Q: What does HSE06 give for O-site As in baddeleyite-type HfO2 (charge 0, spin 1/2, on the O site with 3 Hf at a mean 2.08 Å, about C1 symmetry, nucleus: O with 3 Hf at 2.07 to 2.21 Å, 2.59 Å from the atom with the most spin) (remark: this charge is never the stable one; the sign means little, as η is near 1)?
A: The ¹⁷O CQ is -1.41 MHz and the EFG asymmetry parameter η is 0.99.

Q: What does PBEsol give for the Si vacancy on the Ca/Si-terminated (11-20) surface of R-3m CaSi2 (top atoms shifted to the lowest form found in the cut's own cell) (remark: the same calculation in r2SCAN missed its lab check on pure metals' adatoms; may include the magnetism of the slab's underside; this form of the face wouldn't be stable in equilibrium; the path runs obliquely to this direction)?
A: The migration energy barrier in the [1-10] direction is 1.69 eV, the diffusion activation energy Q = E_f + Em along [1-10], stoichiometric crystal at 300 °C is 1.91 eV, the diffusion barrier Em perpendicular to [1-10] is 1.69 eV and the total activation energy of diffusion (E_form + E_mig), direction perpendicular to [1-10], stoichiometric crystal at 300 °C is 1.91 eV.

Task: estimate the r2SCAN+rVV10 result for Mo(CO)6 adsorbed on a full inhibitor layer of ethanol (bound by EtOH + OH* → C2H5O* + H2O; 5.4 per nm²), less one molecule per cell, on a-Al2O3 with an OH site density of 7.2 sites/nm² (1.11 nm² cell) (remark: one patch of a glass that a learned potential made; the slab has a lower form).
Answer: shortest distance from the molecule's O to the surface's Al 2.33 angstrom, z(Mo, precursor) − z(top heavy atom, undisturbed layer) 1.4 angstrom and total Bader charge of the adsorbed molecule -0.04 e

Q: What does r2SCAN with HSE06 band edges give for Ca-site As in α-CaF2 (with the pure elements as reservoirs) (remark: not checked against measurements)?
A: The formation energy with the Fermi level at midgap is 8.49 eV and the preferred defect charge q with the electron chemical potential at mid-gap is 1 e.

Task: estimate the transition-state theory on optB88-vdW//r2SCAN+rVV10 result for the reaction [CH3O3S]* + Ru(tmm)(CO)3 → [CH3O3S]Ru(tmm)(CO)2* + CO (Ru(tmm)(CO)3 = tricarbonyl(trimethylenemethane)ruthenium) at a full inhibitor layer of methanesulfonic acid (bound by MeSO3H + OH* → CH3SO3* + H2O; 0.7 per nm²) on methylated amorphous SiO2 (a model of SiOCH), with 2.8 Si-CH3 and 1.4 OH per nm² (1.45 nm² cell, gas at 10 Pa) (remark: not checked against measurements; an unconfirmed saddle; one patch of a glass that a learned potential made; the slab may have a lower form; with estimated vibrations).
Answer: common logarithm of the net per-site reaction rate in s⁻¹ at 150 °C, competition from other reactions ignored -15.8, common logarithm of the net per-site reaction rate in s⁻¹ at 250 °C, competition from other reactions ignored -12.9 and common logarithm of the net per-site reaction rate in s⁻¹ at 350 °C, competition from other reactions ignored -10.9

Q: What does HSE06 on r2SCAN geometries give for an In atom (bonded to 4 O; 2.98 Å from the defect) at an O vacancy holding one H (charge -1; as H on metal; the missing O was bonded to 2 In and 2 Ga; nearest metals Ga at 1.8 Å, Ga at 2.3 Å, In at 2.5 Å, Zn at 3.4 Å and In at 3.5 Å) in a-InGaZnO4 cooled at a rate of 270 × 10¹² K/s (remark: such values missed their lab check, which had only other elements; a learned potential made the glass; the structure isn't a minimum in HSE06; it may ionize in a larger cell; metals trap two of the electrons, and in HSE06 such forms are almost never as stable as charge +1; includes a lasting rearrangement of the glass)?
A: The C_Q (e²qQ/h) of ¹¹⁵In is 244 MHz.

Task: estimate the optB88-vdW on rev-vdW-DF2 geometries result for an ordered monolayer of the thiol C6H6S (R-SH → RS* + ½ H2, R = phenyl) on clean tantalum (110) surface (5.21 molecules per nm², 2 per cell) (remark: not checked against measurements).
Answer: ΔE_rxn per molecule (vs uncoated surface + gas, negative if favourable) -2.95 eV

Task: estimate the r²SCAN result for an O atom (bonded to 3 Ga at 1.85 to 1.97 Å) in amorphous form of Ga2O3 (defect-free, quenched sample 3) (remark: such values missed their lab check; a learned potential made the glass).
Answer: ¹⁷O quadrupolar coupling constant C_Q 5.96 MHz and EFG asymmetry parameter η 0.56